DFT results

NH2 adsorbate on hexagonal La2O3(0001) bearing 10.0 OH per nm² from hydroxylation, intact molecule, surface coverage 0.83 nm^-2
functional: ωB97M-V//r2SCAN+rVV10
remark: not checked against measurements; one of several forms of this termination; the surface is metastable, as it has a lower form
adsorption energy (negative if bound): -0.51 eV

gas-phase dissociative ionization e⁻ + NbO(OMe)3 → NbO(OMe)2⁺ + OCH3 + 2 e⁻
functional: B2GP-PLYP-D3(BJ)//ωB97X-D3(BJ)
remark: not checked against measurements
reaction threshold energy from thermochemistry at 0 K: 11.66 eV

clean Pt(111) surface versus an a-HfO2 surface with 6.7 OH groups per nm², initial uptake of tetrakis(dimethylamido)hafnium after the inhibitor 3-hexyne (100 Pa; a full layer wherever it stays), partial pressure of the precursor: 10 Pa
functional: transition-state theory on r2SCAN+rVV10 (no better than guessing on published processes)
remark: this method missed its lab check on sticking probabilities; first steps on ideal surfaces, not a film's selectivity; one patch of a glass that a learned potential made; this approach missed its lab check on selectivity; uptake on Pt(111) is rough
log10 of the ratio of the uptake rate on Pt(111) to that on HfO2 at 150 °C: -16.9
log10 of the ratio of the uptake rate on Pt(111) to that on HfO2 at 250 °C: -15.6
log10 of the ratio of the uptake rate on Pt(111) to that on HfO2 at 350 °C: -14.7

c-silicon, silicon vacancy paired with substitutional tin, charge -1, spin 1/2, about C2h symmetry, nucleus: Sn with 6 Si at 2.81 to 2.84 Å, part of the defect, 2.84 Å from the atom with the most spin
functional: r2SCAN on HSE06 geometries
remark: sensitive to the k-mesh; rough, as it's sensitive to the k-mesh; the isotropic part lacks core polarization
¹¹⁹Sn isotropic hyperfine parameter: 222 MHz
axial hyperfine parameter b(¹¹⁹Sn) in A∥ = a + 2b: -37.4 MHz

fcc Rh(001) / 4 atomic planes of rock-salt TiN(001) / fcc Rh(001) junction, bottom-to-top order, 5:4:5 commensurate interface supercell (surface cells per layer), max. strain 0.3%, layer-to-layer twist of close-packed rows 27°, then 27°
functional: r2SCAN + Landauer transport
remark: this method missed its lab check on sharp joins of pure metals; an idealized interface; it has moments that may be an artifact
Sharvin-corrected specific resistance: 2.55 fΩ m²
average reflection probability R: 85.9 %
Landauer conductance per unit area: 0.3367 ×10¹⁵ S/m²

one Sn-for-Si substitution 3.2 Å deep in Mo3Si(110) with Si termination
functional: RPBE on rescaled rev-vdW-DF2 geometries
remark: the same calculation in rev-vdW-DF2 missed its lab check on pure metals
Sn-for-Si substitution energy vs. α-Sn(s) and Si(s): 1.83 eV

aluminium oxide in R-3c, No. 167, corundum prototype, [2-1-13] tensile test, uniaxial stress state
functional: PBEsol
Cauchy stress at 1% tensile strain: 3.86 GPa
Cauchy stress at 2.5% tensile strain: 9.37 GPa
Cauchy stress at 5% tensile strain: 17.4 GPa
Cauchy stress at 7.5% tensile strain: 23.6 GPa
Cauchy stress at 8.8% tensile strain: 25.3 GPa
Cauchy stress at 10% tensile strain: 26.1 GPa

gas-phase dissociation InMe(NMe2)2 → In(NMe2)2 + CH3
functional: ωB97M-V//ωB97X-D3(BJ)
remark: not checked against measurements
energy required to break the bond at T = 0 K: 2.73 eV

Co atom inserted into amorphous HfSiO4, in charge state +3, E_F = (E_VBM + E_CBM)/2, averaged over the most favourable site per cell
functional: HSE06 on r2SCAN geometries
remark: not checked against measurements; a learned potential made the glass
solution energy with a gas-phase Co atom as reference: -1.32 eV

a-In–Ga–Zn–O with cation ratio In:Ga:Zn = 3:1:2, O atom (bonded to 2 In and 1 Zn; 3.85 Å from the defect) at interstitial H (charge -1; as H on metal; nearest metals Zn at 1.8 Å, In at 1.9 Å, In at 2.8 Å, Zn at 3.1 Å and Ga at 3.3 Å)
functional: LAK on r2SCAN geometries
remark: such values missed their lab check; a learned potential made the glass; usually not the lowest form at this charge
oxygen-17 quadrupolar coupling C_Q: 3.79 MHz

OH-terminated α-cristobalite SiO2(101) bearing 4.9 single Si–OH groups per square nanometer, N atom (in C6H20InN3; bonded to 2 C and In; accepting an H bond from O) of reacted In(NMe2)3 (turned into C6H20InN3 (with H2 from the slab, on O)), coverage 0.61 × 10¹⁴ cm⁻²
functional: r2SCAN ΔSCF on r2SCAN+rVV10 geometries
remark: not checked against measurements; other products may be lower
core-level N 1s binding-energy shift (relative to N bonded to 2 C and In in gaseous In(NMe2)3): 0.86 eV
initial-state part of the N 1s shift (relative to N bonded to 2 C and In in gaseous In(NMe2)3): 1.39 eV
final-state (screening) part of the N 1s shift (relative to N bonded to 2 C and In in gaseous In(NMe2)3): -0.53 eV

aluminum in Fm-3m, No. 225, substitutional Be on the Al site at the (111) intrinsic stacking fault, vs. its position in the bulk host
functional: PBEsol on rescaled r2SCAN geometries (VASP)
remark: not checked against measurements
E_site at d = 1.2 Å from the fault center (hexagonal layer): 0.054 eV
segregation energy in a cubic-stacked layer 3.5 Å from the fault centre: 0.025 eV
segregation energy in a cubic-stacked layer 5.8 Å from the fault centre: -0.012 eV

4H-SiC in P63mc, Ti on Si's site next to interstitial C, 4H polytype, charge -2, Cs symmetry, local vibrational mode: the 2nd highest of 2, mainly a stretch of Si-C
functional: RPBE at r2SCAN's lattice
mode frequency (harmonic): 1023 cm⁻¹

diamond (carbon), substitutional boron, q = -1
functional: r2SCAN
direction-independent on-site spring constant k of boron: 42.0 eV/Å²

InAs (F-43m) with Zn on 3.7% of the In sites (6.6×10²⁰ cm⁻³), periodic array of neutral dopants, at the undoped r2SCAN+rVV10 lattice, no spin-orbit coupling
functional: HSE06 on r2SCAN geometries
remark: not checked against measurements
ε_v − ε_F for the undoped host with a jellium background at matched hole concentration: 0.218 eV

reaction cod* → cyclo[CH2CH2CHCHCH2CHCHCH]* + H* on Al/Ir-terminated IrAl(110), cod: 1,5-cyclooctadiene
functional: rev-vdW-DF2
stretched C-H bond length in the TS geometry (bond breaking): 1.64 Å
magnitude of the TS imaginary frequency with the slab atoms held fixed: 906 cm⁻¹
Bader charge on the adsorbate in the transition state (net): -0.62 e
ΔZPE‡ (forward): -0.20 eV

AB-type thermal ALD process for Al3Ta on Al-terminated Al3Ta(110) (A = TaCp(CO)4, B = AlH(CH3)2), doses: 10 Pa for 2 s then 100 Pa for 10 s, with 5 s purges
functional: a mean-field microkinetic model on RPBE//rev-vdW-DF2 (worse than guessing on published processes)
remark: this model missed its lab check; the model has no sink for the precursor's carbon, so any that stays limits growth; the cycles deposit an excess of the co-reactant's metal; the co-reactant alone keeps depositing its own metal
net growth per cycle (GPC) of Al at 200 °C: 2.2 atoms/nm²
net growth per cycle (GPC) of Ta at 200 °C: 0.00 atoms/nm²
net growth per cycle (GPC) of Al at 300 °C: 8.4 atoms/nm²
net growth per cycle (GPC) of Ta at 300 °C: 0.00 atoms/nm²
net growth per cycle (GPC) of Al at 400 °C: 260 atoms/nm²
net growth per cycle (GPC) of Ta at 400 °C: 0.00 atoms/nm²

abstraction VOCl3(g) + H(g) → VOCl2(g) + HCl(g)
functional: ωB97M-V//ωB97X-D3(BJ)
Eckart-barrier tunneling enhancement factor at the highest saddle point at 100 °C: 2.5
Eckart-barrier tunneling enhancement factor at the highest saddle point at 200 °C: 1.7
Eckart-barrier tunneling enhancement factor at the highest saddle point at 300 °C: 1.5
Eckart-barrier tunneling enhancement factor at the highest saddle point at 400 °C: 1.3

gaseous GeF(OH)3, name: fluorotrihydroxygermane
functional: binary-encounter-Bethe (BEB) theory on Hartree-Fock orbitals with an ωB97M-V threshold
remark: not checked against measurements
Maxwellian-averaged ionization rate coefficient at an electron temperature of 2 eV: 3.5e-17 m³/s
Maxwellian-averaged ionization rate coefficient at an electron temperature of 3 eV: 5e-16 m³/s
Maxwellian-averaged ionization rate coefficient at an electron temperature of 5 eV: 5.1e-15 m³/s
Maxwellian-averaged ionization rate coefficient at an electron temperature of 10 eV: 3.8e-14 m³/s

perovskite modification of SrSnO3, Pnma phase, no external stress, a ≤ b ≤ c in pseudocubic notation
functional: LDA
remark: this method missed its lab check
unit-cell edge length a: 4.000 Å
b-axis length: 4.009 Å
c lattice parameter: 4.009 Å
volume per formula unit: 64.28 Å³

rutile-phase TiO2 containing 2 In and 1 W in place of Ti atoms per 8 formula units, most stable configuration found, fully relaxed cell, orthorhombic Imm2
functional: r2SCAN+rVV10
remark: not checked against measurements
effective number of nearest neighbors around W: 4.8
greatest distance of any W atom from its ideal site: 0.27 Å
average length of the bonds to indium: 2.129 Å
length of the shortest bond to any indium atom: 2.115 Å
effective number of nearest neighbors around In: 6
greatest distance of any In atom from its ideal site: 0.11 Å

bare W(110) slab, (3-aminopropyl)triethoxysilane adsorbed, in-plane cell area 1.13 nm²
functional: transition-state theory on rev-vdW-DF2//r2SCAN+rVV10
remark: this method missed its lab check on desorption
activation energy of non-dissociative desorption at 250 °C (Arrhenius): 2.43 eV
log10[k_des,mol (s⁻¹)] at 150 °C: -7.8
log10[k_des,mol (s⁻¹)] at 250 °C: -2.2
log10[k_des,mol (s⁻¹)] at 350 °C: 1.5
log10[k_des,mol (s⁻¹)] at 450 °C: 4.2

F dopant at the O site of amorphous In-Ga-O with cation ratio In:Ga = 1:1
functional: HISS
remark: a learned potential made the glass; not checked against measurements; some sites trap no further electrons; some of its traps are shallow in r2SCAN, and may ionise in a larger cell
σ of ε(+1/-1) over sites: 0.34 eV

NiSi(111) slab with one W atom substituted at the Ni site 4.0 Å below its Ni/Si-terminated surface, crystal axes b, a, c in order of increasing length
functional: RPBE on rescaled rev-vdW-DF2 geometries
remark: the same calculation in rev-vdW-DF2 missed its lab check on pure metals
W_Ni defect formation energy (μ_W from solid W, μ_Ni from ferromagnetic bulk Ni): 1.78 eV

dissociation of aqueous [TiF(OH)3(H2O)2] into [TiF(OH)4]⁻, H⁺ and H2O
functional: LC-ωPBE-D3(BJ)/SMD//B3LYP-D4 with no outer waters and a literature proton hydration energy
remark: the same calculation in ωB97M-V/SMD missed its lab check; the method's mean absolute error on like measurements is 4.1 log units
pKa value at 25 °C: 7.0

the reaction CH3NCH2* → CH3NCH* + H* on Mo(110)
functional: optB88-vdW//rev-vdW-DF2
remark: not checked against measurements
Δ_rE for separately adsorbed species: -0.62 eV

interstitial Rh atom in fluorinated silicate glass (SiOF) containing 7% F, total charge +1, sample mean over the set of cells
functional: HSE06 on r2SCAN geometries
remark: not checked against measurements; the glass is a bond-switching model
ΔE‡ for 10 Å migration from the lowest-energy site: 0.49 eV

gas-phase ion-pair formation e⁻ + ZnMe(NSi2H6) → Zn(NSi2H6)⁻ + CH3⁺ + e⁻
functional: PBE0-D3(BJ)//ωB97X-D3(BJ)
remark: not checked against measurements
reaction threshold energy from thermochemistry at 0 K: 11.10 eV

an O vacancy with added H and F near the interface of amorphous Al2O3 on amorphous InGaZnO4, 1.2 Å into the amorphous Al2O3 from interface 1
functional: r2SCAN
remark: one site in one model; this method missed its lab check
O-H bond length, charge state +2: 0.991 Å
harmonic O-H stretch wavenumber, charge state +2: 3226 cm⁻¹
fundamental O-H stretch frequency (anharmonic), charge state +2: 2927 cm⁻¹
harmonic O-D bond-stretching wavenumber, charge state q = +2: 2349 cm⁻¹
O-D stretch frequency including anharmonicity, defect charge +2: 2191 cm⁻¹

isolated neutral Li–Ni atom pair, zero of energy at infinitely separated atoms, lowest electronic state obtained
functional: scalar-relativistic MP2
remark: not checked against measurements
interatomic potential at 1.8 Å: -1.209 eV

clean RuAl(110), Ti atom (in Cl3Ti; bonded to 3 Cl, and to Ru and 2 Al of the surface) of reacted TiCl4 (split into Cl3Ti (on Al and Ru) and Cl (on Al and Ru)), coverage 1.00 × 10¹⁴ cm⁻²
functional: r2SCAN on r2SCAN+rVV10 geometries
remark: other products may be lower
ground-state partial charge on Ti from Bader analysis: 1.58 e
Bader charge of Ti with the core hole (hole charge included): 1.24 e
change in adsorbate Bader electron population from the ground state to the core-hole state (overestimates electron transfer): 1.21

amorphous In-Ga-Zn oxide (In:Ga:Zn = 1:1:4), Zn atom (bonded to 4 O; 3.24 Å from the defect) at an O vacancy holding one H (charge -1; as H on metal; the missing O was bonded to 1 Ga and 3 Zn; nearest metals Ga at 1.7 Å, Zn at 2.0 Å, Zn at 2.5 Å, Zn at 2.6 Å and Zn at 3.3 Å)
functional: r2SCAN
remark: such values missed their lab check; a learned potential made the glass; it may ionize in a larger cell; metals trap two of the electrons, and in HSE06 such forms are almost never as stable as charge +1; includes a lasting rearrangement of the glass
⁶⁷Zn quadrupolar coupling constant C_Q: -20.1 MHz
η (EFG): 0.21